substitutional Hf_Zr defect at the (010) 180° domain wall of Pca2_1 Hf<sub>0.5</sub>Zr<sub>0.5</sub>O<sub>2</sub>, Pbca-like wall with tetragonal mode reversed and polar layers in registry, layered cation order along c, q = 0, defect at (0.5, 0, 0.5) in the nonpolar parent cell, one defect per 53 Å² of wall; r²SCAN+rVV10 (remark: not checked against measurements); binding energy to the wall (positive if they attract): 0.005 eV; size of its energy difference between the two domains: 0.000 eV
Sn substituting for Al at the 180° domain wall on (11-20) in wurtzite AlN, armchair polarity inversion boundary, +1 charge state, one defect for every 107 Å² of boundary; HSE06 on r²SCAN+rVV10 geometries (remark: not checked against measurements; uncorrected for its images' field, which can attract the wall); binding energy to the wall (positive if they attract): -0.001 eV; size of its energy difference between the two domains: 0.000 eV
N in place of O at the 180° domain wall on (010) in polar orthorhombic (Pca21) HfO2, with the tetragonal pattern reversed and the polar layers in register, which is locally Pbca, charge -1, defect at (0.25, 0.25, 0.25) of the non-polar parent's cell, 4-fold O site, one defect per 53 Å² of wall; PBEsol on r²SCAN+rVV10 geometries (remark: not checked against measurements; uncorrected for its images' field, which can attract the wall); binding energy to the wall (positive if they attract): 0.009 eV; size of its energy difference between the two domains: 0.000 eV
Mg_Ti–V_O at the 180° (100) DW in t-BaTiO<sub>3</sub>, with a and b clamped to SrTiO3, charge 0, defect at (0.5, 0.5, 0.5) and (0.5, 0.5, 0) of the non-polar parent's cell, one defect per 65 Å² of wall; r²SCAN+rVV10 (remark: not checked against measurements; the defect partly reverses its neighbours); binding energy to the wall (positive if they attract): 0.028 eV; size of its energy difference between the two domains: 0.031 eV
substitutional La_Hf defect at the (100) 180° domain wall of Pca2_1 HfO<sub>2</sub>, tetragonal motif maintained across the boundary, polar layers not offset, defect with charge -1 at (0.5, 0, 0.5) in the paraelectric parent cell, 51 Å² of boundary per defect; PBEsol on r²SCAN+rVV10 geometries (remark: not checked against measurements; the fixed cell favours places midway through a step; uncorrected for its images' field, which can attract the wall); binding energy to the wall (positive if they attract): 0.078 eV
substitutional La_Zr defect at the (010) 180° domain wall of Pca2_1 ZrO<sub>2</sub>, tetragonal order parameter of opposite sign on the two sides, polar layers in registry, local Pbca stacking, charge q = -1, defect at (0, 0, 0) referred to the nonpolar parent cell, 54 Å² of wall per defect; r²SCAN on r²SCAN+rVV10 geometries (remark: not checked against measurements; uncorrected for its images' field, which can attract the wall); binding energy to the wall (positive if they attract): 0.084 eV; size of its energy difference between the two domains: 0.000 eV
Sc_Al + V_N complex at the (10-10)-plane 180° domain wall in wurtzite AlN, zigzag inversion domain boundary IDB*, charge state +1, defect at fractional coordinates (0.333, 0.667, 0) and (0.667, 0.333, 0) of the non-polar parent cell, one defect per 93 Å² of wall; PBEsol on r²SCAN+rVV10 geometries (remark: not checked against measurements; uncorrected for its images' field, which can attract the wall); binding energy to the wall (positive if they attract): 0.232 eV; size of its energy difference between the two domains: 0.001 eV
scandium replacing gallium paired with oxygen replacing nitrogen at the 180-degree domain wall on (10-10) in wurtzite GaN, zigzag inversion domain boundary IDB*, charge state +1, defect at fractional coordinates (0.333, 0.667, 0) and (-0.333, 0.333, 0) of the non-polar parent cell, one defect per 99 Å² of wall; HSE06 on r²SCAN+rVV10 geometries (remark: not checked against measurements; uncorrected for its images' field, which can attract the wall); binding energy to the wall (positive if they attract): 0.270 eV; size of its energy difference between the two domains: 0.000 eV
substitutional Si_Zr defect at the (010) 180° domain wall of Pca2_1 ZrO<sub>2</sub>, tetragonal order parameter of opposite sign on the two sides, polar layers in registry, local Pbca stacking, charge q = 0, defect at (0, 0, 0) referred to the nonpolar parent cell, 54 Å² of wall per defect; HSE06 on r²SCAN+rVV10 geometries (remark: not checked against measurements); binding energy to the wall (positive if they attract): 0.012 eV; size of its energy difference between the two domains: 0.000 eV
substitutional Al_Zr defect at the (100) 180° domain wall of Pca2_1 ZrO<sub>2</sub>, with the tetragonal pattern reversed and the polar layers in register, charge -1, defect at (0, 0, 0) of the non-polar parent's cell, one defect per 51 Å² of wall; LDA on r²SCAN+rVV10 geometries (remark: not checked against measurements; the wall slides freely from some places; the wall is held partway through a step, so it depends on the defects' spacing; uncorrected for its images' field, which can attract the wall); binding energy to the wall (positive if they attract): 0.300 eV
boron replacing aluminum paired with oxygen replacing nitrogen at the 180-degree domain wall on (11-20) in wurtzite AlN, armchair wall between inversion domains, defect charge +1, coordinates (0.333, 0.667, 0) and (-0.333, 0.333, 0) referred to the nonpolar parent cell, one complex in 107 Å² of wall; r²SCAN+rVV10 (remark: not checked against measurements; uncorrected for its images' field, which can attract the wall); binding energy to the wall (positive if they attract): 0.451 eV; size of its energy difference between the two domains: 0.000 eV
La in place of Hf paired with a vacancy of O at the 180° domain wall on (100) in polar orthorhombic (Pca21) Hf0.5Zr0.5O2, with the tetragonal pattern reversed and the polar layers in register, cations ordered in planes that alternate along c, charge +1, defect at (0, 0, 0) and (-0.25, -0.25, 0.25) of the non-polar parent's cell, 3-fold O site, one defect per 51 Å² of wall; LDA on r²SCAN+rVV10 geometries (remark: not checked against measurements; a lower state, in which the wall leaves or distant rows reverse, isn't counted; the wall slides freely from some places; the wall is held partway through a step, so it depends on the defects' spacing; uncorrected for its images' field, which can attract the wall); binding energy to the wall (positive if they attract): 0.966 eV
Y in place of Al paired with O in place of N at the 180° domain wall on (10-10) in wurtzite AlN, the zigzag inversion boundary IDB*, charge +1, defect at (0.333, 0.667, 0) and (-0.333, 0.333, 0) of the non-polar parent's cell, one defect per 93 Å² of wall; r²SCAN+rVV10 (remark: not checked against measurements; uncorrected for its images' field, which can attract the wall); binding energy to the wall (positive if they attract): 0.202 eV; size of its energy difference between the two domains: 0.000 eV
proton bonded to O at the 180° domain wall on (100) in polar orthorhombic (Pca2₁) Hf<sub>0.5</sub>Zr<sub>0.5</sub>O<sub>2</sub>, tetragonal pattern: kept, polar layers: in register, cation order: alternating planes along c, defect charge: +1, position in nonpolar parent cell: (0.25, 0.75, 0.25), O site coordination: 3, wall area per defect: 51 Å²; PBEsol on r²SCAN+rVV10 geometries (remark: not checked against measurements; the fixed cell favours places midway through a step; uncorrected for its images' field, which can attract the wall); binding energy to the wall (positive if they attract): 0.062 eV
P in place of N at the 180° domain wall on (10-10) in wurtzite AlN, the zigzag inversion boundary IDB*, charge 0, one defect per 93 Å² of wall; r²SCAN+rVV10 (remark: not checked against measurements); binding energy to the wall (positive if they attract): 0.032 eV; size of its energy difference between the two domains: 0.000 eV
substitutional Sc_Hf defect at the (010) 180° domain wall of Pca2_1 HfO<sub>2</sub>, tetragonal motif maintained across the boundary, polar layers not offset, defect with charge -1 at (0, 0, 0) in the paraelectric parent cell, 53 Å² of boundary per defect; LDA on r²SCAN+rVV10 geometries (remark: not checked against measurements; uncorrected for its images' field, which can attract the wall); binding energy to the wall (positive if they attract): 0.002 eV; size of its energy difference between the two domains: 0.001 eV
N in place of O at the 180° domain wall on (100) in polar orthorhombic (Pca21) ZrO2, with the tetragonal pattern kept and the polar layers in register, charge -1, defect at (0.25, 0.75, 0.25) of the non-polar parent's cell, 3-fold O site, one defect per 51 Å² of wall; HSE06 on r²SCAN+rVV10 geometries (remark: not checked against measurements; the fixed cell favours places midway through a step; uncorrected for its images' field, which can attract the wall); binding energy to the wall (positive if they attract): 0.102 eV
Hf substituting for Al at the 180° domain wall on (21-30) in wurtzite AlN, IDB*-type boundary kinked every 2½ cells, advancing by displacement of its kinks, defect in the +1 charge state, 82 Å² of wall per defect; r²SCAN+rVV10 (remark: not checked against measurements; uncorrected for its images' field, which can attract the wall); binding energy to the wall (positive if they attract): 0.025 eV; size of its energy difference between the two domains: 0.000 eV
nitrogen vacancy located in the (10-10) 180° domain wall of wurtzite-structure AlN, IDB* (zigzag) domain wall, total defect charge q = +1, one per 93 Å² of wall area; r²SCAN on r²SCAN+rVV10 geometries (remark: not checked against measurements; uncorrected for its images' field, which can attract the wall); binding energy to the wall (positive if they attract): 0.220 eV; size of its energy difference between the two domains: 0.000 eV
Y in place of Zr paired with a vacancy of O at the 180° domain wall on (010) in polar orthorhombic (Pca21) ZrO2, with the tetragonal pattern kept and the polar layers in register, charge +1, defect at (0, 0, 0) and (0.25, -0.25, 0.25) of the non-polar parent's cell, 3-fold O site, one defect per 54 Å² of wall; r²SCAN+rVV10 (remark: not checked against measurements; the defect's form is only metastable; the wall slides freely from some places; uncorrected for its images' field, which can attract the wall); binding energy to the wall (positive if they attract): 0.453 eV
substitutional Y on the Hf site with a paired O vacancy at the 180° domain boundary on the (010) plane in polar Pca2₁ Hf<sub>0.5</sub>Zr<sub>0.5</sub>O<sub>2</sub>, with the tetragonal pattern reversed and the polar layers in register, which is locally Pbca, cations ordered in planes that alternate along c, charge +1, defect at (0, 0, 0) and (0.25, -0.25, -0.25) of the non-polar parent's cell, 3-fold O site, one defect per 53 Å² of wall; LDA on r²SCAN+rVV10 geometries (remark: not checked against measurements; the defect partly reverses its neighbours; the defect changes its form as the wall passes; a layer can be half reversed, so the wall's places are only nominal; the defect's form is only metastable; uncorrected for its images' field, which can attract the wall); binding energy to the wall (positive if they attract): -0.051 eV
P substituting for N at the 180° domain wall on (10-10) in wurtzite GaN, IDB* (zigzag) domain wall, total defect charge q = 0, one per 99 Å² of wall area; PBEsol on r²SCAN+rVV10 geometries (remark: not checked against measurements); binding energy to the wall (positive if they attract): 0.015 eV; size of its energy difference between the two domains: 0.000 eV
oxygen vacancy located in the (11-20) 180° domain wall of wurtzite-structure ZnO, armchair polarity inversion boundary, +2 charge state, one defect for every 116 Å² of boundary; HSE06 on r²SCAN+rVV10 geometries (remark: not checked against measurements; uncorrected for its images' field, which can attract the wall); binding energy to the wall (positive if they attract): 0.145 eV; size of its energy difference between the two domains: 0.001 eV
vacancy of oxygen at the 180-degree domain wall on (100) in polar orthorhombic (Pca21) HfO<sub>2</sub>, tetragonal mode in phase across the wall, in-register polar layers, 0 charge state, defect position (0.25, 0.25, 0.25) in nonpolar parent cell units, O site of coordination number 4, one defect every 51 Å² of wall; r²SCAN+rVV10 (remark: not checked against measurements; the fixed cell favours places midway through a step); binding energy to the wall (positive if they attract): 0.045 eV